First-principles data

ZrCoAl (P-62m) by DFT-r2SCAN -> magnetic moment 0.00 μB per atom
TiAs2 (I4/mcm) by DFT-r2SCAN -> magnetic moment 0.00 μB per atom
K2Li3Sb (P3m1) by DFT-r2SCAN -> magnetic moment 0.04 μB per atom
SrLaBS4 (P2_1/m) by DFT-r2SCAN -> magnetic moment 0.00 μB per atom
TiNbP4 (Cm) by DFT-r2SCAN -> magnetic moment 0.00 μB per atom
LiCeNSe (P4/nmm) by r2SCAN+D4 -> magnetic moment 0.00 μB per atom
LaRhSi2 (Cmcm) by r2SCAN+rVV10 -> magnetic moment 0.00 μB per atom
Li3MgTaO5 (Cm) by DFT-r2SCAN -> magnetic moment 0.00 μB per atom
CsMoReO7 (R3) by DFT-r2SCAN -> magnetic moment 0.00 μB per atom
lucabindiite (KAs4O6Cl) by rev-vdW-DF2 -> magnetic moment 0.00 μB per atom
LuZrO3F (P2_1) by DFT-r2SCAN -> magnetic moment 0.00 μB per atom
In2GeF6 (P-3m1) by DFT-r2SCAN -> magnetic moment 0.00 μB per atom
CsAl3O5 (C2/c) by DFT-r2SCAN -> magnetic moment 0.00 μB per atom
VIr2B2 (Cc) by DFT-r2SCAN (remark: the magnetic order is undecided) -> magnetic moment 0.00 μB per atom
IrAs3 (Im-3) by DFT-r2SCAN -> magnetic moment 0.00 μB per atom
RuRh2H8 (P4/mmm) by DFT-r2SCAN -> magnetic moment 0.00 μB per atom